crystal & space group & theory & polycrystalline shear modulus in the Voigt-Reuss-Hill approximation [GPa] & Hill Young's modulus E$_{H}$ [GPa] & highest phonon frequency at q = 0 for the cell used in the calculation [cm-1] & alloy formation enthalpy from the P4/nmm parent compounds SrScIn and SrScGa [meV atom⁻¹] & Poisson's ratio (Voigt–Reuss–Hill average) & longitudinal acoustic velocity (polycrystalline average) [km s⁻¹] \\
\hline
Sr4Sc4InGa3 & I4mm & PET-MAD-S 1.6 (machine-learned potential) & 24.42 & 62.00 & 257.1 & 11.18 & 0.270 & 4.380 \\